Computed values

Calculations on an m-Hf$_{0.5}$Zr$_{0.5}$O$_{2}$ (110) slab in vacuum (P21/c, 8 cation layers) (interleaved Hf and Zr planes, top and bottom surfaces each with 3 HCl adsorbed per 38 Å² cell) with r2SCAN+rVV10 (remark: not checked against measurements; sensitive to the arrangement of H) yield a mean cation q$_{Bader}$ (cation layer 1 from the higher-E$_{vac}$ face) of 2.63 e, a mean cation q$_{Bader}$ (cation layer 2 from the higher-E$_{vac}$ face) of 2.65 e, a mean cation q$_{Bader}$ (cation layer 3 from the higher-E$_{vac}$ face) of 2.67 e, a mean cation q$_{Bader}$ (cation layer 4 from the higher-E$_{vac}$ face) of 2.67 e, a mean cation q$_{Bader}$ (cation layer 5 from the higher-E$_{vac}$ face) of 2.67 e and a mean cation q$_{Bader}$ (cation layer 6 from the higher-E$_{vac}$ face) of 2.67 e.